Mo2Se3Te (space group P2/m) / r2SCAN+D3(BJ) / directionally averaged hole effective mass (harmonic mean) 1.117 m0
CaC$_2$-III (space group C2/m, no. 12), point defect B$_\text{C}$ (5-fold site), 1-in-16 replacement / r²SCAN / net spin magnetization integrated over the cell 1 μ_B / largest on-site spin moment 0.181 μ_B
Al$_2$MoZr$_3$N$_2$ (space group P3m1, no. 156), (11$\bar{2}$0) slab, 7.9 Å thick / DFT-LDA (remark: doubtful: it includes the strain energy of another functional's geometry) / surface energy σ 2.08 J/m²
AgCu$_2$LiCl$_4$ (space group I$\bar{4}$, no. 82) / SOGGA / conduction-band effective mass 0.31 m0
Sc$_4$GeS$_3$ (space group I4/mmm, no. 139), (100) slab, 10.5 Å thick / HSE / average DOS within approximately ±0.2 eV of the Fermi level 0.247 states/eV per atom
Hf2TiNi4Si4 (space group Immm) / HSEsol / average DOS within approximately ±0.4 eV of the Fermi level 0.242 states/eV per atom
Pb$_4$SrSe$_4$S (space group Immm, no. 71) / HSE / cell volume per atom 29.1 Å³ per atom
GaCoMn$_2$ (space group F$\bar{4}$3m, no. 216), point defect Pd$_\text{Co}$, 1-in-8 replacement / GGA-PBEsol (remark: doubtful) / average DOS within approximately ±0.4 eV of the Fermi level 0.586 states/eV per atom / spin polarization near the Fermi level 44.70 % / net spin magnetization integrated over the cell 17 μ_B / largest on-site spin moment 2.656 μ_B
Y$_6$AsSe$_5$ (space group C2/m, no. 12), point defect O$_\text{i}^{0}$, 36 atoms per supercell / optB88-vdW / average DOS within approximately ±0.4 eV of the Fermi level 0.415 states/eV per atom
Pt$_5$Mn (space group C2/m, no. 12) / r2SCAN+rVV10 (remark: not the ground state) / cell volume per atom 15.0 Å³ per atom
RuTaBa$_2$O$_6$ (space group Fm$\bar{3}$m, no. 225), point defect Nb$_\text{Ta}$, 1-in-4 replacement / MACE-MPA-0 (machine-learned potential) / substitutional energy 0.96 eV
AgPd$_2$Zr (space group P4/mmm, no. 123) / SevenNet-0 (machine-learned potential) / E$_f$ -0.47 eV per atom
Al$_7$Cu$_2$Y$_2$La (space group C2/m, no. 12), point defect La$_\text{Y}^{0}$, 36 atoms per supercell / GGA-PBEsol / average DOS within approximately ±0.4 eV of the Fermi level 0.418 states/eV per atom
Ta2PtPd4 (space group C2/m), (001) surface, 12.6 Å film / PBEsol+SOC / work function φ 4.77 eV
GaTa$_2$Hf$_2$Si (space group C2, no. 5) / DFT-LDA / calculated E$_g$ 0.00 eV
FeNi (space group I4$_1$/amd, no. 141), (001) slab, 12.4 Å thick / GGA-PBEsol (remark: doubtful) / average DOS within approximately ±0.2 eV of the Fermi level 1.053 states/eV per atom / spin polarization near the Fermi level -67.88 %
γ-Nb$_4$N$_3$, point defect Pb$_\text{Nb}$ (5-fold site), 25% Pb-doped / PBEsol+DMFT / long-time d-shell moment in the paramagnet (maximum over sites) 0.157 μ_B / largest equal-time local magnetic moment of any d shell 1.644 μ_B
Zn$_3$S$_2$Se (space group Cmc2$_1$, no. 36) / vdW-DF2 (remark: doubtful: it includes the strain energy of another functional's geometry) / E$_f$ -0.85 eV per atom
AlCuSe$_2$ (space group R3m, no. 160), (11$\bar{2}$0) slab, 7.9 Å thick / r²SCAN / E$_{vac}$ − E$_{CBM}$ 3.96 eV
Ga$_3$Pt$_2$Rh$_{10}$La$_6$As$_9$ (space group C2, no. 5), near configuration / optB88-vdW / average DOS within approximately ±0.4 eV of the Fermi level 0.606 states/eV per atom
ReMoS$_4$ (space group Pc, no. 7) / OFR2 / average DOS within approximately ±0.4 eV of the Fermi level 0.486 states/eV per atom
SnLu$_2$Te (space group I$\bar{4}$2d, no. 122) / GGA-PBEsol (remark: doubtful: the gap is so narrow that the bands may be inverted) / conduction-band effective mass 1.24 m0
La4SbSe3 (space group Pmmm), Cl substituting for Se (site 2 of 2), 1 in 12 / HSE / substitutional energy 1.11 eV
ULaAs$_2$ (space group P4/mmm, no. 123) / r²SCAN (remark: doubtful: it includes the strain energy of another functional's geometry) / E$_f$ -1.41 eV per atom
Zn$_4$Rh$_5$Mg (space group P4/mmm, no. 123), point defect Al$_\text{Zn}$ (site 2 of 2), 1-in-16 replacement / HSE (remark: doubtful: the average over energy may be far from the value at the Fermi level itself, and can even change the other way) / average DOS within approximately ±0.4 eV of the Fermi level 0.347 states/eV per atom
W$_3$NbS$_4$Te$_4$ (space group Pm, no. 6) / MGGAC / average DOS within approximately ±0.4 eV of the Fermi level 0.342 states/eV per atom
Al$_5$InAs$_6$ (space group C2, no. 5), (100) slab, 6.1 Å thick / HSEsol / calculated E$_g$ 1.08 eV
Zr3TiO8 (space group Fmm2), Y substituting for Zr (4-fold site), 1 in 6 / r²SCAN / net spin magnetization integrated over the cell 1 μ_B / largest on-site spin moment 0.133 μ_B
Zn$_4$AgBa$_2$Ge$_3$ (space group P$\bar{4}$m2, no. 115) / optB86b-vdW / average DOS within approximately ±0.4 eV of the Fermi level 0.355 states/eV per atom
CaCu8As4 (space group I4/m), (101) surface, 3.6 Å film / GGA-PBEsol / calculated E$_g$ 0.00 eV
Nb$_3$TiCN$_3$ (space group R3m, no. 160) / PET-MAD-S 1.6 (machine-learned potential) / E$_f$ -1.26 eV per atom
kesterite Cu2ZnSnSe4 (space group I-4), Cr substituting for Sn, 12.5% Cr / GGA-PBEsol / net spin magnetization integrated over the cell 1.998 μ_B / largest on-site spin moment 2.389 μ_B